Simulation summary

CuFeBr2I2 (#5) | MACE-MPA-0 (machine-learned potential) | Voigt–Reuss–Hill shear modulus: 4.77 GPa | Young's modulus (Voigt–Reuss–Hill average): 11.06 GPa | ν_H: 0.161 | longitudinal sound velocity v_l (polycrystalline): 1.717 km s⁻¹ | transverse sound velocity v_t of the polycrystalline aggregate: 1.091 km s⁻¹ | Debye temperature from elastic constants: 107.3 K
Cs2Ca2H2Cl3F (#63) | SevenNet-0+D3(BJ) (machine-learned potential) | Voigt–Reuss–Hill shear modulus: 16.01 GPa | Young's modulus (Voigt–Reuss–Hill average): 40.56 GPa | highest zone-center phonon frequency of the computed cell: 1311 cm-1 | E − E(Fmmm ordering): -3.381 meV atom⁻¹ | ν_H: 0.266 | longitudinal sound velocity v_l (polycrystalline): 4.032 km s⁻¹
YVNi2Sn2 (#160) | MACE-MPA-0 (machine-learned potential) | Voigt–Reuss–Hill shear modulus: 36.10 GPa | Young's modulus (Voigt–Reuss–Hill average): 95.74 GPa | elastic stiffness constant C11: 143.9 GPa | elastic stiffness constant C12: 64.07 GPa | elastic stiffness constant C13: 66.98 GPa | elastic stiffness constant C33: 141.9 GPa
Li2MgCl2Br2 (#65) | DFT-PBEsol | Voigt–Reuss–Hill shear modulus: 13.73 GPa | Young's modulus (Voigt–Reuss–Hill average): 34.90 GPa | ν_H: 0.271 | longitudinal sound velocity v_l (polycrystalline): 3.781 km s⁻¹ | transverse sound velocity v_t of the polycrystalline aggregate: 2.119 km s⁻¹
Cs2InCl5 (P4/mmm) | SevenNet-l3i5 (machine-learned potential) | Voigt–Reuss–Hill shear modulus: 4.22 GPa | Young's modulus (Voigt–Reuss–Hill average): 10.92 GPa | elastic stiffness constant C11: 14.53 GPa | elastic stiffness constant C12: 1.38 GPa | elastic stiffness constant C13: 5.51 GPa | elastic stiffness constant C33: 35.06 GPa
ordered Mg0.5Cd0.5Cl (#12) | r²SCAN+rVV10 | Voigt–Reuss–Hill shear modulus: 8.55 GPa | Young's modulus (Voigt–Reuss–Hill average): 22.16 GPa | relative energy E_rel (reference: R-3m structure): -16.94 meV atom⁻¹ | ν_H: 0.296
LuScGe2O7 (#5) | DFT-PBEsol | Voigt–Reuss–Hill shear modulus: 48.55 GPa | Young's modulus (Voigt–Reuss–Hill average): 130.4 GPa | ν_H: 0.343 | longitudinal sound velocity v_l (polycrystalline): 6.027 km s⁻¹ | transverse sound velocity v_t of the polycrystalline aggregate: 2.949 km s⁻¹
LaPt4Si (Cmmm) | MACE-MPA-0 (machine-learned potential) | Voigt–Reuss–Hill shear modulus: 39.47 GPa | Young's modulus (Voigt–Reuss–Hill average): 109.9 GPa | ν_H: 0.392 | longitudinal sound velocity v_l (polycrystalline): 3.938 km s⁻¹ | transverse sound velocity v_t of the polycrystalline aggregate: 1.660 km s⁻¹ | Debye temperature from elastic constants: 212.1 K
BaTaRhO6 (#149) | DFT-r2SCAN | Voigt–Reuss–Hill shear modulus: 33.64 GPa | Young's modulus (Voigt–Reuss–Hill average): 90.30 GPa | elastic stiffness constant C11: 188.5 GPa | elastic stiffness constant C12: 100.2 GPa | elastic stiffness constant C13: 60.57 GPa | elastic stiffness constant C33: 101.8 GPa
PdO2F (#20), lattice fixed to that of NiO2F | PET-OMat-S (machine-learned potential) | Voigt–Reuss–Hill shear modulus: 32.52 GPa | Young's modulus (Voigt–Reuss–Hill average): 90.12 GPa | ν_H: 0.386 | longitudinal sound velocity v_l (polycrystalline): 5.358 km s⁻¹ | transverse sound velocity v_t of the polycrystalline aggregate: 2.312 km s⁻¹ | Debye temperature from elastic constants: 352.4 K
Mn2IrIn (#216) | SevenNet-l3i5 (machine-learned potential) | Voigt–Reuss–Hill shear modulus: 38.15 GPa | Young's modulus (Voigt–Reuss–Hill average): 104.5 GPa | elastic stiffness constant C11: 155.8 GPa | elastic stiffness constant C12: 122.3 GPa | elastic stiffness constant C44: 65.47 GPa | ν_H: 0.369
BaAgSeF (#129) | vdW-DF3-opt1 | Voigt–Reuss–Hill shear modulus: 25.61 GPa | Young's modulus (Voigt–Reuss–Hill average): 66.83 GPa | elastic stiffness constant C11: 103.4 GPa | elastic stiffness constant C12: 32.98 GPa | elastic stiffness constant C13: 45.80 GPa